When Zr_Si at the 60° perfect dislocation in cubic silicon (space group Fd-3m) (Burgers vector 1/2⟨110⟩, line along ⟨110⟩, glide plane (111), core structure: glide set, with a 5/7 ring and its core atoms paired along the line, one defect per 15.4 Å of line) is calculated with HSE06 on r2SCAN geometries (remark: the same calculation in r2SCAN missed its lab check), the binding energy to the dislocation (positive = attractive) at a Fermi level 0.23 eV above the VBM is 1.87 eV and the binding energy to the dislocation (positive = attractive) at a Fermi level 0.73 eV above the VBM is 1.69 eV.
We ran HSE06 on C-site N paired with Si-site As in 4H-silicon carbide (most stable geometry for each charge state) (remark: the pair may not be bound; not checked against measurements) and found that its relaxation volume in charge state +2 with the Fermi level at the valence band maximum is -0.3 Å3, its relaxation volume in charge state +2 with the Fermi level at the conduction band minimum is 0.4 Å3, its strain derivative of the defect formation energy, dE_f/dε, for biaxial tension in the (001) plane, q = +2, EF at the VBM is -66 meV/%, its strain derivative of the defect formation energy for uniaxial stress along [100] (tensile strain positive), charge state +2, EF at the VBM, minimum over defect orientations is -27 meV/% and its formation energy change per unit tensile strain under [100] uniaxial stress, highest value over orientations, q = +2, EF at the valence band maximum is -23 meV/%.
We ran r2SCAN ΔSCF on HSE06 geometries on a Si atom (bonded to 1 H at 1.45 Å and 3 O at 1.63 to 1.64 Å; bonded to the added H; 0.6 Å into the amorphous SiO2 from the interface) at interstitial H (charge -1; 1.5 Å into the amorphous SiO2 from the interface) in a stack of amorphous HfO2/amorphous SiO2 heterostructure (remark: atoms' shifts narrowly missed their lab check; one small model of the interface; the frozen core made Si's shifts 12% too large in test molecules) and found that its XPS binding-energy shift of Si 2p from the same atom's defect-free value is -1.26 eV.
We ran r2SCAN on r2SCAN+rVV10 geometries on one Cl2 molecule in amorphous SiO2 with one OH group to six Si (modelled as Si36O75H6) (at one cell's bottleneck, centred 0.73 Å from the nearest atom of the undisturbed glass, closest contact Cl to H 2.31 Å) (remark: not checked against measurements; the glass is a bond-switching model) and found that its energy barrier for permeation from the gas phase to the highest saddle point on the most favourable path through the glass is 1.35 eV and its energy barrier for diffusion along the easiest path through the glass (highest point minus lowest-energy site) is 1.36 eV.
When an ordered monolayer of the thiol C6HF5S (R-SH → RS* + ½ H2, R = pentafluorophenyl) on bare Ir(111) (3.93 molecules per nm², 2 per cell) is calculated with rev-vdW-DF2 (remark: this kind of calculation missed its lab check; such tilts were far too large), the mean polar angle of the tail axes w.r.t. the surface normal is 31 degrees.
When an O atom (neighbours Ga at 1.81 Å (which has 4 O), Ga at 2.01 Å (6 O), In at 2.22 Å (3 O); 3.68 Å from the defect) at an O vacancy holding one H (charge -1; as H on metal; the missing O was bonded to 1 In and 2 Ga; nearest metals Ga at 1.6 Å, Ga at 2.0 Å, In at 2.2 Å, Ga at 3.3 Å and Ga at 3.3 Å) in amorphous ternary oxide containing indium and gallium in a mole ratio of 1 to 5 is calculated with LAK on r2SCAN geometries (remark: such values missed their lab check; a learned potential made the glass; metals trap two of the electrons, and in HSE06 such forms are almost never as stable as charge +1; the sign means little, as η is near 1), the NQCC C_Q for ¹⁷O is -4.76 MHz and the asymmetry parameter η of the electric field gradient tensor is 0.86.
When the reaction N-SiH2(NHtBu)* + H → N-SiH2* + tBuNH2 (ligand's removal by a hydrogen atom; following N-H* + SiH2(NHtBu)2 → N-SiH2(NHtBu)* + tBuNH2; the grafted Si is bonded to one NH of the surface) on β-Si3N4(0001) with 6.0 NH2 and 6.0 NH per nm² (1.50 nm² cell) is calculated with r2SCAN+rVV10 (remark: not checked against measurements; the saddle covers only part of the step), the reaction barrier with respect to the adsorbed initial state is 0.44 eV, the transition state energy ETS referenced to the non-interacting reactants is 0.30 eV and the reverse activation energy relative to the adsorbed products is 0.29 eV.
When Cu-site Mg paired with O-site Cl in cuprite dicopper oxide (most stable geometry for each charge state) is calculated with r²SCAN (remark: not checked against measurements), the relaxation volume in charge state -1 with the Fermi level at the valence band maximum is -8.9 Å3 and the relaxation volume in charge state -1 with the Fermi level at the conduction band minimum is -11.8 Å3.
We ran HSE06 on Cd on Ga's site next to a vacancy of N in wurtzite GaN (space group P63mc) (charge +1, spin 1/2, about Cs symmetry, nucleus: Ga with 3 N at 1.89 to 1.90 Å, 3.18 Å from the atom with the most spin, mean of 2 alike) (remark: this charge is never the stable one; the isotropic part lacks core polarization) and found that its smallest-magnitude principal value of the ⁶⁹Ga hyperfine tensor is 23.8 MHz, its intermediate-magnitude principal value of the ⁶⁹Ga hyperfine tensor is 24.1 MHz and its largest-magnitude principal value of the ⁶⁹Ga hyperfine tensor is 108 MHz.
When an O atom (bonded to 2 In and 1 Ga; 2.48 Å from the defect) at an O vacancy (charge +2; the missing O was bonded to 2 In and 1 Ga; nearest metals Ga at 2.2 Å, In at 2.3 Å, In at 2.4 Å, Zn at 3.0 Å and In at 3.0 Å) in amorphous phase of In-Ga-Zn-O with 4:1:1 cation stoichiometry is calculated with HSE06 on r2SCAN geometries (remark: such values missed their lab check; a learned potential made the glass; includes a lasting rearrangement of the glass), the NQCC C_Q for ¹⁷O is 5.16 MHz.
We ran LAK on r2SCAN geometries on an In atom (bonded to 5 O at 2.11 to 2.25 Å) in amorphous phase of In-Ga-Zn-O with 2:1:3 cation stoichiometry (quenched, defect-free, sample ID 4) (remark: such values missed their lab check, which had only other elements; a learned potential made the glass) and found that its ¹¹⁵In NMR quadrupolar coupling parameter C_Q is 205 MHz.
We ran rev-vdW-DF2 on subsurface F_i in Pd(111) (F adlayer at 10.1 at./nm² (6 at./cell), most weakly held atom buried at its energetically preferred site no more than 2.15 Å down, rest of the layer still on the surface) (remark: a host atom moved far off its site; metastable, as a structure with a displaced host atom lies lower) and found that its frozen-host frequency of the lowest-lying of the three vibrational modes of the fluorine atom is 174 cm⁻¹, its median of the three fluorine vibration frequencies in the rigid-lattice approximation is 237 cm⁻¹ and its frozen-host frequency of the hardest of the three vibrational modes of the fluorine atom is 424 cm⁻¹.
We ran PBEsol on HSE06 geometries on a Si dangling bond (backed by one Ge, one O and one Si) with added NH2 (charge 0; 0.3 Å into the amorphous SiO2 from the Si0.75Ge0.25/SiO2 interface at the channel's upper face; nearest its centre are N at 0.2 Å, H at 1.1 Å and H at 1.1 Å) in a stack of HfO2/SiO2/Si0.75Ge0.25(001) (channel strained to Si) (remark: atoms' shifts narrowly missed their lab check; one small model of the interface; the alloy is an ordered stand-in) and found that its defect-induced Si 2p BE shift in the initial-state approximation (one atom, 1.5 Å from the defect center) is 0.09 eV, its initial-state O 1s core-electron binding energy shift (ΔCEBE) induced by the defect on one atom lying 2.8 Å from its centre, the lower in value of 2 classes at that radius is -0.07 eV, its defect-induced O 1s core-level binding energy shift (initial-state approximation, single atom at 2.8 Å from the defect centre, higher-valued of 2 groups there) is 0.07 eV, its defect-induced O 1s BE shift in the initial-state approximation (one atom, 2.9 Å from the defect center) is -0.01 eV, its defect-induced Ge 2p BE shift in the initial-state approximation (one atom, 3.0 Å from the defect center) is -0.09 eV and its defect-induced O 1s BE shift in the initial-state approximation (one atom, 3.2 Å from the defect center) is 0.12 eV.
We ran r²SCAN on an O atom (bonded to 4 In; to 3 In without the defect; 2.80 Å from the defect) at an O vacancy holding one H (charge +1; as H on metal; the missing O was bonded to 3 In and 1 Ga; nearest metals In at 2.5 Å, In at 2.5 Å, In at 2.7 Å, Ga at 2.7 Å and In at 3.0 Å) in amorphous ternary oxide containing indium and gallium in a mole ratio of 1 to 1 (remark: not checked against measurements; a learned potential made the glass; includes a lasting rearrangement of the glass; without the cell's charged background, about 0.2 eV higher per unit of positive charge; with the core hole its sign may differ) and found that its ΔEB(O 1s, initial state) with respect to the pristine-film O average is 0.22 eV and its initial-state O 1s core-level shift (CLS) from the same atom's binding energy in the pristine structure is 0.66 eV.
When Sc diffusion by exchange with a vacancy in cubic AlMo3 (space group Pm-3n) (on the Mo sublattice, in a pair with one Mo vacancy) is calculated with PBEsol on r2SCAN geometries (remark: not checked against measurements; an upper bound; activation energies built on it missed their lab check), the energy barrier for migration parallel to [010] is 3.93 eV, the upper bound on the 3D migration barrier is 4.06 eV and the energy of the highest solute–vacancy exchange transition state above the lowest-energy solute–vacancy pair is 2.75 eV.
When As-site Si paired with a Ga-on-As antisite defect in zincblende gallium(III) arsenide (space group F-43m) (charge -1, atom: As with 4 Ga at 2.42 to 2.46 Å, 4.0 Å from the defect) is calculated with r2SCAN ΔSCF (remark: such values missed their lab check; one k-point can split like atoms by about 0.3 eV), the binding-energy shift of the As 3d photoemission peak from its position in the defect-free material is -0.41 eV, the initial-state contribution to the As 3d core-level shift relative to the perfect crystal is -0.39 eV and the core-hole screening component of the arsenic 3d XPS chemical shift vs. the defect-free crystal is -0.02 eV.
We ran HSE06-D3(BJ) on r2SCAN+rVV10 geometries on a bilayer of GaSe-type GaInS2 (S-Ga-In-S from the bottom) on GaSe-type GaInS2 (S-In-Ga-S from the bottom) midway between AbbA BccB and AbbA CaaC stacking (sites labeled bottom to top, uppercase for anions and lowercase for cations) (remark: not checked against measurements; sensitive to the layer spacing, which this method didn't relax) and found that its ΔE vs. AbbA BccB stacking is 22.69 meV per unit cell.
When Al-site vanadium in sapphire (aluminium oxide) (most stable geometry for each charge state) is calculated with r²SCAN (remark: the supercell may bias an open shell's anisotropy; not checked against measurements), the strain derivative of the defect formation energy, dE_f/dε, for biaxial tension in the (001) plane, q = -1, EF at the VBM is -274 meV/% and the strain coefficient of the formation energy for uniaxial stress along [100], tension positive, charge state q = -1, EF = VBM is -97 meV/%.
We ran r²SCAN on an In atom (bonded to 5 O; 3.41 Å from the defect) at interstitial H (charge -1; as H on metal; nearest metals In at 1.8 Å, In at 1.9 Å, Ga at 2.8 Å, In at 3.1 Å and In at 3.4 Å) in amorphous ternary oxide containing indium and gallium in a mole ratio of 3 to 1 (remark: not checked against measurements; a learned potential made the glass; usually not the lowest form at this charge; without the cell's charged background, about 0.2 eV higher per unit of positive charge; with the core hole its sign may differ) and found that its ΔEB(In 1s, initial state) with respect to the pristine-film In average is 0.48 eV and its initial-state In 1s core-level shift (CLS) from the same atom's binding energy in the pristine structure is -0.21 eV.
We ran HSE06 on Ge on Al's site next to Zr on Al's site in wurtzite AlN (space group P63mc) (charge +1, spin 1/2, about Cs symmetry, nucleus: Al with 4 N at 1.85 to 1.90 Å, 3.2 Å from the atom with the most spin, mean of 2 alike) (remark: this charge is never the stable one; the isotropic part lacks core polarization) and found that its isotropic hyperfine parameter a for ²⁷Al is 11.1 MHz and its ²⁷Al anisotropic hyperfine constant b (A∥ = a + 2b) is 1.00 MHz.
When an ordered alloy with Os substituting for 1 of 16 Ru atoms in ruthenium metal (space group P6_3/mmc) (P-6m2 Ru15Os cell, zero net charge, [0001] tensile loading, transverse and shear stresses relaxed) is calculated with r²SCAN (remark: not checked against measurements; earlier instabilities weren't tested; the pure host has one before its peak), the ideal strength in tension (first peak of the true stress vs. strain curve) is 44.7 GPa and the critical engineering strain εc at peak tensile stress is 10.4 %.
We ran HSE06 on In substituting for P near the pseudomorphic In0.5Ga0.5As/InP(001) interface (2.1 Å into the InP from interface 1, at a site bonded to 4 In, Fermi level at the VBM of In0.5Ga0.5As, against tetragonal In and black P) (remark: one site in one model; a hybrid's energy for a metal is a doubtful reference; not checked against measurements) and found that its formation energy (q = +2) is 2.91 eV, its formation energy (q = +1) is 2.76 eV, its formation energy (q = 0) is 2.91 eV, its formation energy (q = -1) is 3.39 eV and its formation energy (q = -2) is 4.28 eV.
We ran r2SCAN on r2SCAN+rVV10 geometries on a surface Ta atom (bonded to 2 H and 10 Ta, and to 2 Si of the adsorbate; 0.1 Å above the adsorbate-free surface's top heavy atom) beside reacted Si2H6 (split into H2Si2 (on Ta) and 4 × H (on Ta)) on bare Ta(110) surface (at a coverage of 0.81/nm²) (remark: other products may be lower) and found that its Bader effective charge of tantalum in the ground state is 0.54 e and its Bader charge on core-ionised Ta, counting the hole's positive charge is -0.21 e.
We ran PBEsol on r2SCAN geometries on an extra Mo atom in amorphous MoN (relaxed from the largest voids, mean over sites) (remark: not checked against measurements; a learned potential made the glass) and found that its dissolution energy relative to bulk Mo is 0.08 eV.